Simulation summary

[r²SCAN] Pt5Cu3 in P1: absorption cross section per particle volume (C_abs/V) for a small sphere immersed in water, 400 to 700 nm = 14 μm²/μm³, absorption cross section per particle volume (C_abs/V) for a small sphere immersed in water, 700 to 1350 nm = 2.6 μm²/μm³